{"compound": "ZnSnSbAs", "space_group": "I2₁2₁2₁, #24", "method": "r2SCAN+rVV10", "bulk over shear modulus": 1.86, "longitudinal sound speed [km/s]": 4.12, "transverse sound speed [km/s]": 2.31, "mean sound speed [km/s]": 2.57, "Debye temperature [K]": 252, "minimum lattice thermal conductivity [W/(m K)]": 0.53}
{"compound": "MgFeAlO₄", "space_group": "P4₁22, #91", "method": "r2SCAN+U", "bulk over shear modulus": 2.07, "longitudinal sound speed [km/s]": 8.75, "transverse sound speed [km/s]": 4.74, "mean sound speed [km/s]": 5.29, "Debye temperature [K]": 728, "minimum lattice thermal conductivity [W/(m K)]": 2.2, "experimental value": "MgFeAlO4 (spinel, Fd-3m): Debye temperature 500 K"}
{"compound": "Cs₂CdSnTe₄", "space_group": "I4̄2m, #121", "method": "r2SCAN+rVV10", "bulk over shear modulus": 1.76, "longitudinal sound speed [km/s]": 2.49, "transverse sound speed [km/s]": 1.42, "mean sound speed [km/s]": 1.57, "Debye temperature [K]": 138, "minimum lattice thermal conductivity [W/(m K)]": 0.26}
{"compound": "La₄SnAs₂S", "space_group": "P2/m, #10", "method": "r2SCAN+rVV10", "remark": "metallic, and in good metals electrons carry most of the heat", "bulk over shear modulus": 1.76, "longitudinal sound speed [km/s]": 4.42, "transverse sound speed [km/s]": 2.51, "mean sound speed [km/s]": 2.79, "Debye temperature [K]": 268, "minimum lattice thermal conductivity [W/(m K)]": 0.55}
{"compound": "Sc₂Zr₃Zn₂", "space_group": "R3m, #160", "method": "r2SCAN meta-GGA", "remark": "metallic, and in good metals electrons carry most of the heat", "bulk over shear modulus": 1.95, "longitudinal sound speed [km/s]": 5.03, "transverse sound speed [km/s]": 2.78, "mean sound speed [km/s]": 3.09, "Debye temperature [K]": 335, "minimum lattice thermal conductivity [W/(m K)]": 0.78}
{"compound": "Ca₃Rh₂Cu", "space_group": "P4/mmm, #123", "method": "r2SCAN meta-GGA", "remark": "metallic, and in good metals electrons carry most of the heat", "bulk over shear modulus": 2.23, "longitudinal sound speed [km/s]": 4.29, "transverse sound speed [km/s]": 2.27, "mean sound speed [km/s]": 2.54, "Debye temperature [K]": 277, "minimum lattice thermal conductivity [W/(m K)]": 0.66}
{"compound": "Na₂Ir(OH)₆", "space_group": "P1̄, #2", "method": "r2SCAN+rVV10", "bulk over shear modulus": 1.77, "longitudinal sound speed [km/s]": 3.93, "transverse sound speed [km/s]": 2.23, "mean sound speed [km/s]": 2.48, "Debye temperature [K]": 356, "minimum lattice thermal conductivity [W/(m K)]": 1.1}
{"compound": "Y5Te4S", "space_group": "I4/mmm", "method": "r2SCAN+rVV10", "remark": "metallic, and in good metals electrons carry most of the heat", "bulk over shear modulus": 1.94, "longitudinal sound speed [km/s]": 4.30, "transverse sound speed [km/s]": 2.38, "mean sound speed [km/s]": 2.65, "Debye temperature [K]": 262, "minimum lattice thermal conductivity [W/(m K)]": 0.55}
{"compound": "Mg2Si2As3P", "space_group": "C2", "method": "r2SCAN meta-GGA", "bulk over shear modulus": 2.05, "longitudinal sound speed [km/s]": 5.87, "transverse sound speed [km/s]": 3.19, "mean sound speed [km/s]": 3.56, "Debye temperature [K]": 374, "minimum lattice thermal conductivity [W/(m K)]": 0.85}
{"compound": "HfZr₃Bi₂Sb₂", "space_group": "P3m1, #156", "method": "r2SCAN+rVV10", "remark": "metallic, and in good metals electrons carry most of the heat", "bulk over shear modulus": 2.10, "longitudinal sound speed [km/s]": 4.17, "transverse sound speed [km/s]": 2.25, "mean sound speed [km/s]": 2.52, "Debye temperature [K]": 255, "minimum lattice thermal conductivity [W/(m K)]": 0.56}
{"compound": "Y₈C₄O₃", "space_group": "C2/m, #12", "method": "r2SCAN meta-GGA", "remark": "metallic, and in good metals electrons carry most of the heat", "bulk over shear modulus": 1.35, "longitudinal sound speed [km/s]": 6.71, "transverse sound speed [km/s]": 4.10, "mean sound speed [km/s]": 4.53, "Debye temperature [K]": 529, "minimum lattice thermal conductivity [W/(m K)]": 1.3}
{"compound": "Y4Au2Zn", "space_group": "R-3m", "method": "r2SCAN meta-GGA", "remark": "metallic, and in good metals electrons carry most of the heat", "bulk over shear modulus": 2.25, "longitudinal sound speed [km/s]": 3.81, "transverse sound speed [km/s]": 2.01, "mean sound speed [km/s]": 2.25, "Debye temperature [K]": 228, "minimum lattice thermal conductivity [W/(m K)]": 0.50}
{"compound": "LiTaO₂", "space_group": "P6₃/mmc, #194", "method": "r2SCAN meta-GGA", "bulk over shear modulus": 1.48, "longitudinal sound speed [km/s]": 5.89, "transverse sound speed [km/s]": 3.51, "mean sound speed [km/s]": 3.88, "Debye temperature [K]": 546, "minimum lattice thermal conductivity [W/(m K)]": 1.6}
{"compound": "ZrCoH₃", "space_group": "Cmcm, #63", "method": "r2SCAN meta-GGA", "remark": "metallic, and in good metals electrons carry most of the heat", "bulk over shear modulus": 1.79, "longitudinal sound speed [km/s]": 6.40, "transverse sound speed [km/s]": 3.62, "mean sound speed [km/s]": 4.03, "Debye temperature [K]": 600, "minimum lattice thermal conductivity [W/(m K)]": 1.9}
{"compound": "Sr₂ZnAl", "space_group": "Amm2, #38", "method": "r2SCAN meta-GGA", "remark": "metallic, and in good metals electrons carry most of the heat", "bulk over shear modulus": 1.74, "longitudinal sound speed [km/s]": 3.86, "transverse sound speed [km/s]": 2.20, "mean sound speed [km/s]": 2.44, "Debye temperature [K]": 228, "minimum lattice thermal conductivity [W/(m K)]": 0.45}
{"compound": "La₂MgIn₅", "space_group": "I4/mmm, #139", "method": "r2SCAN meta-GGA", "remark": "metallic, and in good metals electrons carry most of the heat", "bulk over shear modulus": 1.47, "longitudinal sound speed [km/s]": 3.88, "transverse sound speed [km/s]": 2.31, "mean sound speed [km/s]": 2.56, "Debye temperature [K]": 255, "minimum lattice thermal conductivity [W/(m K)]": 0.53}
{"compound": "SrCa₃S₄", "space_group": "P4/mmm, #123", "method": "r2SCAN meta-GGA", "bulk over shear modulus": 1.45, "longitudinal sound speed [km/s]": 6.26, "transverse sound speed [km/s]": 3.75, "mean sound speed [km/s]": 4.15, "Debye temperature [K]": 427, "minimum lattice thermal conductivity [W/(m K)]": 0.91}
{"compound": "Ba13Ca2", "space_group": "P-1", "method": "r2SCAN meta-GGA", "remark": "metallic, and in good metals electrons carry most of the heat", "bulk over shear modulus": 1.45, "longitudinal sound speed [km/s]": 2.27, "transverse sound speed [km/s]": 1.36, "mean sound speed [km/s]": 1.50, "Debye temperature [K]": 112, "minimum lattice thermal conductivity [W/(m K)]": 0.18}
{"compound": "Pt₆SnSb", "space_group": "P4/mmm, #123", "method": "r2SCAN meta-GGA", "remark": "metallic, and in good metals electrons carry most of the heat", "bulk over shear modulus": 4.79, "longitudinal sound speed [km/s]": 3.91, "transverse sound speed [km/s]": 1.58, "mean sound speed [km/s]": 1.79, "Debye temperature [K]": 209, "minimum lattice thermal conductivity [W/(m K)]": 0.61}
{"compound": "Tb₂CdGe₂", "space_group": "P4/mbm, #127", "method": "r2SCAN meta-GGA", "remark": "metallic, and in good metals electrons carry most of the heat", "bulk over shear modulus": 1.55, "longitudinal sound speed [km/s]": 4.22, "transverse sound speed [km/s]": 2.48, "mean sound speed [km/s]": 2.75, "Debye temperature [K]": 291, "minimum lattice thermal conductivity [W/(m K)]": 0.64}
{"compound": "rippite (KNbSi₂O₇)", "method": "r2SCAN meta-GGA", "bulk over shear modulus": 1.83, "longitudinal sound speed [km/s]": 7.66, "transverse sound speed [km/s]": 4.30, "mean sound speed [km/s]": 4.79, "Debye temperature [K]": 589, "minimum lattice thermal conductivity [W/(m K)]": 1.5}
{"compound": "Y3Mg3AuAl2", "space_group": "P-62m", "method": "r2SCAN meta-GGA", "remark": "metallic, and in good metals electrons carry most of the heat", "bulk over shear modulus": 1.58, "longitudinal sound speed [km/s]": 5.08, "transverse sound speed [km/s]": 2.98, "mean sound speed [km/s]": 3.30, "Debye temperature [K]": 344, "minimum lattice thermal conductivity [W/(m K)]": 0.75}
{"compound": "Ca₂LaNi₄Ga₂", "space_group": "C2/m, #12", "method": "r2SCAN meta-GGA", "remark": "metallic, and in good metals electrons carry most of the heat", "bulk over shear modulus": 2.62, "longitudinal sound speed [km/s]": 4.39, "transverse sound speed [km/s]": 2.21, "mean sound speed [km/s]": 2.47, "Debye temperature [K]": 278, "minimum lattice thermal conductivity [W/(m K)]": 0.70}
{"compound": "Zn3TeO6", "space_group": "C2/c", "method": "r2SCAN meta-GGA", "bulk over shear modulus": 2.90, "longitudinal sound speed [km/s]": 6.05, "transverse sound speed [km/s]": 2.94, "mean sound speed [km/s]": 3.30, "Debye temperature [K]": 436, "minimum lattice thermal conductivity [W/(m K)]": 1.3}